Computed values

At the DFT-r2SCAN level, bulk InSb (F-43m) in which 3.12% of the antimony sites are occupied by tellurium (impurity density 4.5×10²⁰ cm⁻³) (periodically arranged neutral impurities, cell dimensions from r2SCAN+rVV10 for the undoped crystal, no spin-orbit interaction) (remark: not checked against measurements; the sampled k-points may miss some valleys) shows a Fermi level position above the CBM of 0.946 eV.

According to PBEsol ΔSCF on r2SCAN+rVV10 geometries, an O atom (in C13H17HfO; bonded to C and Hf) of reacted Hf(MeCp)2Me(OMe) (split into C13H17ClHfO (with Cl from the slab, with no bond to the surface) and CH3 (on Si)) on Cl-terminated Si(100)-(2×1) (one Cl per dimer atom) (θ = 0.42 nm⁻²) (remark: its lab check passed, but had no case like this; other products may be lower) has an O 1s core ionization energy (relative to the vacuum level of the surface with no adsorbate, calibrated using one experimental peak) of 536.16 eV.

At the DD-r2SCAN level, the Al_{Si}-Al_{Si} associate in 4H-carborundum (at two h-type Si lattice sites, spin moment 1 μB in the -1 charge state and 0 μB in the -2 charge state) (remark: the pair isn't bound at some charges; such values missed their lab check) shows an E_em^vert (e⁻ capture, initial q = -1) of 2.16 eV, an optical ionization energy (vertical) for electron detrapping from charge -2 of 2.83 eV, a vertical luminescence energy for valence-band hole capture, initial defect charge -2 of 0.67 eV and a vertical photoionization energy for hole emission from charge state -1 of 1.34 eV.

At the DFT-r2SCAN level, He diffusing interstitially in titanium trialuminide (I4/mmm) (at the top of the highest barrier on the 3D diffusion pathway, 2 Ti and 4 Al neighboring He) shows a He Bader charge of -0.26 e and a Bader atomic volume of helium of 4.6 Å^3.

At the r2SCAN+rVV10 level, the reaction N-H* + Al(NMe2)3 → N-Al(NMe2)2* + HNMe2 (first ligand exchange) on β-Si3N4(0001) surface with 6.0 NH2/nm² and 6.0 NH/nm² (calculated in a cell of 1.50 square nanometers) (remark: this method missed its lab check on barriers) shows a barrier height ΔE‡ referenced to the adsorbed reactant state of 0.59 eV, an E_TS relative to the separated reactants of -0.84 eV and a backward activation energy from the adsorbed product complex of 1.09 eV.

According to LAK ΔSCF on r2SCAN geometries, an O atom (neighbours Ga at 1.83 Å (which has 4 O), Ga at 1.83 Å (4 O), Zn at 1.95 Å (4 O)) in a-GaZnO (Ga:Zn = 1:1) (quenched, defect-free, sample ID 5) (remark: not checked against measurements; a learned potential made the glass) has a ΔE_B(O 1s) with respect to the pristine-film O average of 0.25 eV.

According to r2SCAN+rVV10, P42/nmc tetragonal ZrO2 containing 6.25% tin on the metal sites (-2% biaxial strain relative to the polar phase's (001) plane, lowest-energy orientation for this phase, one Zr30Sn2O64 SQS cell) has an average Born effective charge of Sn of 4.44 e, an average Born effective charge of Zr of 5.43 e and an average Born effective charge of O of -2.68 e.

At the r2SCAN on PBEsol geometries level, randomly placed Pd atoms on W sites in W (Im-3m) (3.0 per 100 lattice sites) shows an electronic density of states at the Fermi energy, N(E_F) of 0.46 states/(eV atom).

According to ωB97M-V//ωB97X-D3(BJ), a reaction intermediate for the protolytic cleavage Ta(NH2)I4 + NH3 → Ta(NH2)2I3 + HI (gas phase) (singlet electronic state, H still bonded to N and Ta newly bonded to N, no other reacting bonds present) (remark: not checked against measurements) has a 298 K enthalpy referenced to the isolated reactants of -3.3 kJ mol⁻¹.

At the DFT-PBEsol level, the band of the O-C stretch of CH3 bonded to O (the higher in wavenumber of 2 such; 2 modes per cell) at the reacting site after the step Hf-O-H* + Ti(OMe)4 → Hf-O-Ti(OMe)3* + MeOH (earlier: HfCl4 binds at O-H and loses Cl as HCl, then H2O replaces the grafted group's Cl with OH, releasing HCl (three times)) on α-cristobalite SiO2(101) with 4.9 single silanols per nm² (1.6 nm² cell) (remark: not checked against measurements; the product may have lower forms) shows a per-cell infrared absorption intensity for light polarized normal to the surface of 250 km/mol.

According to ωB97X-D3(BJ) (ωB97X-V for some structures), the gas-phase Mo(C2H5)Cl3···Zn(C2H5)2 adduct formed prior to ligand exchange to Mo(C2H5)2Cl2 and Zn(C2H5)Cl (S = 1) has an entropy relative to the separated reactants at 298 K and 1 bar of -187.6 J/(mol K).

According to r2SCAN ΔSCF on r2SCAN+rVV10 geometries, a C atom (bonded to H, O and 2 C) of intact adsorbed AlMe2(OiPr) on uncovered (111) face of aluminum (θ = 0.91 nm⁻²) (remark: its lab check passed, but had no case like this) has a C 1s core-level binding energy relative to E_F (calibrated against one experimental peak) of 286.74 eV.